DFT-HSE06 run on Ti5Cd3 (Cmmm) finished: θD from elastic constants = 365.9 K